## Cr1 Mo1 O7 V1 (space group P-1, triclinic)
HSE06, on the structure from r2SCAN+U, of the electrons alone, at long wavelengths results
birefringence: 0.132
refractive index: 2.004

## Ga1 Hg1 Sb1 Te1 (space group R3m, rhombohedral)
HSE06 results
computed least direct gap: 0.15 eV
density: 6.76 g/cm³
energy above competing phases: 11 meV/atom

## ditantalum boride (space group I4/mcm, tetragonal)
r2SCAN, for the best-conducting or the mean polarisation results
remark: above a zero of ε1 at 2.12 eV that is too damped to count
energy of the lowest plasmon for the best-conducting or the mean polarisation: 22.53 eV

## Cr1 Mg2 O4 (space group Fd-3m, cubic)
r2SCAN+U results
energy of formation: -2.58 eV/atom

## PtS (space group P42/mmc), temperature: 600
r2SCAN results
lattice thermal conductivity in its best direction at 600 K by the Boltzmann equation in r2SCAN: 33.32 W/(m K)
mean lattice thermal conductivity with one isotope of each element at 600 K by the Boltzmann equation in r2SCAN: 33.73 W/(m K)
share of the heat-carrying phonons' scattering that is by four-phonon collisions at 600 K by the Boltzmann equation in r2SCAN: 16.8 %
free path beyond which half of the heat is carried at 600 K by the Boltzmann equation in r2SCAN: 79.0 nm
lattice thermal conductivity along a at 600 K by the Boltzmann equation in r2SCAN: 33.32 W/(m K)
lattice thermal conductivity along b at 600 K by the Boltzmann equation in r2SCAN: 33.32 W/(m K)

## Cr3Si-type V3Pt
r2SCAN, from the Fermi surface results
mean plasma frequency: 2.63 eV

## hexagonal YGaO3 (space group P63cm)
r2SCANh results
computed least direct gap: 4.58 eV
density: 5.62 g/cm³
energy above competing phases: 41 meV/atom

## Ba3 O7 Os1 (space group P4/mbm, tetragonal)
r2SCAN results
density: 6.79 g/cm³
energy above competing phases: 33 meV/atom
cohesive energy: 5.33 eV/atom